Within transition-state theory on rev-vdW-DF2//r2SCAN+rVV10, bis(tert-butylimido)bis(dimethylamido)molybdenum adsorbed on a full inhibitor layer of acetic acid (bound by AcOH + OH* → C2H3O2* + H2O; 3.4 per nm²), less one molecule per cell, on amorphous SiO2 with 4.1 OH per nm² (1.45 nm² cell, gas at 10 Pa) (remark: not checked against measurements; one patch of a glass that a learned potential made; the slab has a lower form; with estimated vibrations) is found to have a log10(equilibrium coverage) of the molecularly adsorbed species at 250 °C, as a fraction of sites and with reactions neglected of -8.9.